Q: What does PBEsol ΔSCF on r2SCAN geometries give for La on Zr's site next to interstitial H in monoclinic ZrO2 (P21/c) (charge 0, atom: O with 2 Zr at 1.99 to 2.10 Å and 1 La at 2.25 Å, 2.3 Å from the defect) (remark: such values missed their lab check)?
A: The core-level O 1s binding-energy shift (relative to the same site in the perfect crystal) is -0.32 eV and the core-level O 1s binding-energy shift (relative to the mean over O's sites in the perfect crystal) is -0.54 eV.

Q: What does HSE06 ΔSCF give for an O atom (bonded to 3 Al at 1.73 to 1.82 Å; 3.3 Å from the defect's centre; 4.1 Å into the amorphous Al2O3 from the interface) at an O vacancy with 2 N in place of 2 O beside it (charge +5; spin moment 1 μB; 0.9 Å into the amorphous Al2O3 from the interface) in a stack of a-Al2O3 on a-InGaZn4O7 (remark: atoms' shifts narrowly missed their lab check; one small model of the interface; the mean of any spin-split line; includes a wider rearrangement of the stack; atoms move off their sites)?
A: The core-level O 1s binding-energy shift (relative to the same atom without the defect) is 2.61 eV.

Task: estimate the HSE06 ΔSCF on r2SCAN geometries result for an O atom (of a hydroxyl; neighbours In at 2.23 Å (which has 6 O), In at 2.27 Å (6 O), In at 2.27 Å (6 O); H at 0.972 Å; 0.97 Å from the defect) at interstitial H (charge -1; as a hydroxyl; nearest metals In at 2.6 Å, In at 2.6 Å, Ga at 2.7 Å, In at 2.7 Å and Ga at 3.0 Å) in amorphous multicomponent oxide with In, Ga and Zn cations in a mole ratio of 3:2:1 (remark: a learned potential made the glass; it may ionize in a larger cell; metals trap two of the electrons, and in HSE06 such forms are almost never as stable as charge +1; without the cell's charged background, about 0.2 eV higher per unit of positive charge).
Answer: core-level O 1s binding-energy shift (relative to its element's mean in the defect-free film) 1.25 eV

Q: What does HSE06 ΔSCF on r2SCAN+rVV10 geometries give for an O atom (bonded to C and Hf, and to Hf of the surface; one of 2 alike) of intact adsorbed Hf(OiPr)4 on hydroxylated monoclinic HfO2(-111), with 2.3 terminal OH and 2.3 bridging OH per nm² (coverage 0.57 per nm²) (remark: not checked against measurements)?
A: The core-level O 1s binding-energy shift (relative to O bonded to C and Hf in gaseous Hf(OiPr)4) is -0.15 eV.

Q: What does LAK ΔSCF on r2SCAN geometries give for an O atom (neighbours Zn at 1.97 Å (which has 4 O), In at 2.14 Å (5 O), Zn at 2.20 Å (4 O), In at 2.29 Å (6 O)) in amorphous multicomponent oxide with In, Ga and Zn cations in a mole ratio of 2:1:3 (defect-free, quenched sample 4) (remark: not checked against measurements; a learned potential made the glass)?
A: The core-level O 1s binding-energy shift (relative to its element's mean in the defect-free film) is -0.48 eV.

Task: estimate the r2SCAN ΔSCF on r2SCAN+rVV10 geometries result for an O atom (in CH3O; bonded to C, and to Ga of the surface) of the adsorbed product of the step MeOH → OMe* + H* (MeOH dissociates at a bond to H) on pristine GaAs(110) (coverage 0.74 per nm²) (remark: not checked against measurements; the product may have lower forms).
Answer: core-level O 1s binding-energy shift (relative to O bonded to H and C in gaseous MeOH) -3.98 eV, initial-state part of the O 1s shift (relative to O bonded to H and C in gaseous MeOH) -0.60 eV and final-state (screening) part of the O 1s shift (relative to O bonded to H and C in gaseous MeOH) -3.38 eV

Q: What does r2SCAN ΔSCF give for the O atom (of those within 4 Å) whose 1s level changes most at an O vacancy (charge +2) in amorphous form of InGaZnO4 (remark: not checked against measurements; a learned potential made the glass; without the cell's charged background, about 0.2 eV higher per unit of positive charge; some sites include a lasting rearrangement of the glass)?
A: The core-level O 1s binding-energy shift (relative to its element's mean in the defect-free film, mean over the 3 sites where it's bonded to 3 In) is 0.09 eV, the core-level O 1s binding-energy shift (relative to its element's mean in the defect-free film, mean over the 7 sites where it's bonded to 1 In and 2 Ga) is 0.48 eV, the core-level O 1s binding-energy shift (relative to its element's mean in the defect-free film, mean over the 8 sites where it's bonded to 1 In, 1 Ga and 1 Zn) is 0.25 eV and the core-level O 1s binding-energy shift (relative to its element's mean in the defect-free film, mean over the 11 sites where it's bonded to 1 In, 1 Ga and 2 Zn) is 0.61 eV.

Q: What does PBEsol ΔSCF on HSE06 geometries give for an O atom (bonded to 1 Si at 1.64 Å, 1 Hf at 2.15 Å and 1 Zr at 2.21 Å; 3.0 Å from the defect's centre; 0.1 Å into the orthorhombic Hf0.5Zr0.5O2 from the interface) at an O vacancy with added F (charge +1; 0.7 Å into the orthorhombic Hf0.5Zr0.5O2 from the interface) in a stack of o-Hf0.5Zr0.5O2(100)/a-SiO2 heterostructure (remark: atoms' shifts narrowly missed their lab check; one small model of the interface; the alloy is an ordered stand-in)?
A: The core-level O 1s binding-energy shift (relative to the same atom without the defect) is 0.32 eV, the initial-state part of the O 1s shift (relative to the same atom without the defect) is 0.36 eV and the final-state (screening) part of the O 1s shift (relative to the same atom without the defect) is -0.04 eV.